{"compound": "clean monoclinic ZrO₂(1̄11) slab", "system": "surface Zr atom (bonded to 6 O, and to N of the adsorbate; 0.8 Å below the adsorbate-free surface's top heavy atom; one of 2 alike) beside intact adsorbed Zr(NMe2)4, adsorbed at an areal density of 0.75/nm²", "method": "r2SCAN on r2SCAN+rVV10 geometries", "remark": "at best metastable, as a reacted form is lower", "atoms-in-molecules (AIM) charge on Zr in the ground state [e]": 2.63, "Bader charge on Zr in the core-hole state, including the charge of the hole [e]": 2.65, "peak-to-peak variation of the initial-state zirconium 3d5/2 shift among like atoms [eV]": 0.14}
{"compound": "gaseous InF3(OMe2)", "system": "name: (dimethyl ether)trifluoroindium", "method": "G0W0@ωB97X-D3(BJ)//ωB97X-D3(BJ)", "remark": "not checked against measurements", "binding energy of occupied level 8 counted down from the HOMO, degenerate levels counted once [eV]": 15.8, "binding energy of occupied level 9 counted down from the HOMO, degenerate levels counted once [eV]": 18.0, "binding energy of occupied level 10 counted down from the HOMO, degenerate levels counted once [eV]": 18.0, "binding energy of occupied level 11 counted down from the HOMO, degenerate levels counted once [eV]": 18.5, "binding energy of occupied level 12 counted down from the HOMO, degenerate levels counted once [eV]": 22.9, "binding energy of occupied level 13 counted down from the HOMO, degenerate levels counted once [eV]": 25.3}
{"compound": "one CH₄ molecule on free-standing graphene with a six-atom pore (one ring)", "system": "at the physisorption minimum", "method": "r2SCAN+rVV10", "remark": "the molecule can also react with the sheet", "net magnetic moment [μ_B]": 0.00, "maximum magnitude of an atomic moment opposed to the main moment, PAW-sphere integrated [μ_B]": 0.58, "maximum atomic magnetic moment, absolute value integrated over the PAW sphere [μ_B]": 0.58}
{"compound": "NiAl", "space_group": "Pm-3m", "system": "randomly placed Mo atoms on Ni sites, 6.1 per 100 lattice sites, or 12% of the Ni sites", "method": "r2SCAN on PBEsol geometries", "DOS at E_F [states/(eV atom)]": 0.44}
{"compound": "glassy GeSe₂", "system": "reaction Ge-Se + NH3 → Ge-NH2 + H-Se of one molecule with one Ge-Se bond, attack on Ge bonded to 4 Se, cleaving one typical 2.38 Å bond to Se that bridges 2 Ge at 80°", "method": "PBE0-D3(BJ) on r2SCAN+rVV10 geometries", "remark": "a learned potential made the glass; a higher saddle may lie on the way", "theoretical electronic gap of the cell at k = 0 in the transition state (TS) [eV]": 2.40}
{"compound": "adsorbate-free Ge(001)-(2x1)", "system": "band of the bend of GeH bonded to three Ge (2 modes per cell) at the reacting site after the step SiH3CH3(g) → SiH2CH3* + H* (at the two atoms of one dimer (bare Ge and bare Ge)), 2.6 nm² supercell", "method": "rev-vdW-DF2", "remark": "not checked against measurements; the product may have lower forms", "absolute IR intensity A per cell (E-field perpendicular to the surface) [km/mol]": 0.3}
{"compound": "a Si dangling bond (backed by two O and one Si) with added Cl near the interface of SiO2 on Si(001) (model 2)", "system": "0.9 Å into the amorphous SiO2 from interface 1", "method": "DFT-HSE06", "remark": "one site in one model; the defect moves or rebonds away from this site; the site was built around H, so may be tight; a lower structure may be missing; not checked against measurements", "energy of passivation with Cl₂ molecules as the source or sink of atoms (E_F midway between the Si VBM and CBM, negative if exothermic) [eV]": -1.79, "ΔE_pass (from HCl, 1/2 H₂ released, E_F at Si midgap, negative if exothermic) [eV]": -0.81}
{"compound": "beta-Ga2O3", "space_group": "C2/m", "system": "Al on Ga's site next to Li on Ga's site, charge +1, spin 3/2, on the Ga site with 4 O at a mean 1.84 Å and the Ga site with 6 O at a mean 2.00 Å, about C1 symmetry, nucleus: Ga with 4 O at 1.82 to 1.89 Å, 3.64 Å from the atom with the most spin", "method": "DFT-HSE06", "remark": "the ground state is unsure", "atomic spin population (Voronoi partitioning) [electrons]": -0.006, "s-orbital spin population in the atom's PAW sphere [electrons]": -0.005, "p-orbital spin population in the atom's PAW sphere [electrons]": -0.010, "atomic d spin population ρ_d (PAW sphere) [electrons]": 0.005}
{"compound": "SiCl4 adsorbed on Si-terminated MnP-type RhSi(011) (axes b < a < c) precovered with 10.1 F per nm²", "system": "1.58 nm² cell", "method": "rev-vdW-DF2", "remark": "the surface itself rearranges; the layer rearranges into a lower form than its reference; the layer has a lower arrangement that the search missed; may include a further rebuilding of the surface", "q_Bader(ads) [e]": 0.09, "work function change upon adsorption, ΔΦ [eV]": -0.43, "highest harmonic wavenumber of the adsorbate [1/cm]": 611}
{"compound": "gaseous TaF5(NHMe2)", "system": "name: (dimethylamine)pentafluorotantalum", "method": "binary-encounter-Bethe (BEB) theory on G0W0 levels//ωB97X-D3(BJ)", "remark": "not checked against measurements", "total ionization cross section at an incident electron energy of 200 eV [Å²]": 15.4, "total ionization cross section at an incident electron energy of 500 eV [Å²]": 9.84, "total ionization cross section at an incident electron energy of 1000 eV [Å²]": 6.18}
{"compound": "Ir(111), with a quarter layer of O in fcc hollows (2×2)", "system": "band of the C-C stretch of CH bonded to two C and Pt (mixed with the scissor of CH2 bonded to C and Ir; the lower in wavenumber of 2 such; one mode per cell) at the reacting site after the step Pt(MeCp)Me3 → C9H15Pt* + H* (Pt(MeCp)Me3 dissociates at a C-H bond of the ring's methyl), 1.0 nm² supercell", "method": "rev-vdW-DF2", "remark": "the product may have lower forms", "average length of the bonds undergoing the stretching vibration [Å]": 1.415}
{"compound": "alpha-quartz SiO2", "space_group": "P3221", "system": "C on O's site next to Ge on Si's site, in its lowest form at each charge", "method": "DD-r2SCAN", "remark": "not checked against measurements", "relaxation volume for q = -2, E_F at the VBM [Å³]": 10.2, "relaxation volume at charge -2, Fermi level at the bottom of the conduction band [Å³]": -31.1, "dΔE_f/dε for (001) in-plane biaxial strain (positive in tension), q = -2, ε_F = 0 at the VBM [meV/%]": -48, "lowest slope of formation energy vs. tensile strain among defect orientations, uniaxial stress along [100], charge -2, Fermi level at the valence band maximum [meV/%]": -48, "maximum strain derivative of the defect formation energy over orientations, uniaxial tension along [100], charge state -2, Fermi level at the VBM [meV/%]": 20}